Computed values

In2SnBr2Cl2 (C2/m, #12)
functional: HSE06 hybrid DFT
calculated minimum direct band gap: 2.13 eV
calculated band gap including spin-orbit coupling: 2.07 eV
calculated direct band gap with SOC: 2.10 eV